Calculated properties

According to r²SCAN, the (331) surface of TiIrP (F-43m) (remark: may be polar) has an E_surf of 2.08 J/m2.